Computed values

Task: estimate the rSCAN result for LiYTe2 (P-3m1).
Answer: calculated band gap 1.26 eV

Q: What does WC give for ordered Rb0.5Li0.5Br (Immm) (at 6 GPa)?
A: The calculated band gap is 4.26 eV.

Q: What does HSE06 give for BiInF6 (R-3)?
A: The calculated band gap is 5.44 eV.

Task: estimate the HSE06 result for Li5NCl2 (Immm).
Answer: calculated band gap 3.51 eV

Q: What does PBEsol give for InCu4Cr (F-43m)?
A: The calculated band gap is 0.00 eV.

Task: estimate the HSE06 result for Rb2P3N3 (Fmmm).
Answer: calculated band gap 0.87 eV

Q: What does r²SCAN+rVV10 give for AlGaSb2O8 (P2) (-0.5% biaxial strain in the (001) plane)?
A: The calculated band gap is 2.74 eV.

Task: estimate the HISS result for L12 zirconium trialuminide (Pm-3m) (at 12 GPa).
Answer: calculated band gap 0.00 eV
In experiments on ZrAl3 (tetragonal, I4/mmm) at ambient pressure, the band gap is 0 eV (a metal, no gap).

Q: What does HSE06 give for Sn3Si4C3 (R3m) (+1% biaxial strain in the (0001) plane)?
A: The calculated band gap is 0.00 eV.

Task: estimate the AM05 result for indium monoantimonide (Cmcm) (+2.4% biaxial strain in the (010) plane).
Answer: calculated band gap 0.00 eV
In the lab, unstrained InSb (sphalerite, F-43m) shows a band gap of 0.18 eV (at Γ).

Task: estimate the LDA result for Au2C (P6_3/mmc) (on the lattice of Au2B).
Answer: calculated band gap 0.00 eV

Task: estimate the r²SCAN+D3(BJ)-ATM result for AlInSrTe4 (P4/nbm).
Answer: calculated band gap 1.13 eV

Task: estimate the N12 result for AgLaTe2 (P2_12_12_1).
Answer: calculated band gap 1.25 eV

Q: What does SCAN+rVV10 give for TeBr3 (Cm) (at 0.5 GPa)?
A: The calculated band gap is 2.26 eV.

Task: estimate the LDA result for Be2FrBO3F2 (R32).
Answer: calculated band gap 5.28 eV

Task: estimate the HSE06 result for Pd7V (I4/mmm) (-1% uniaxial strain along [110]).
Answer: calculated band gap 0.00 eV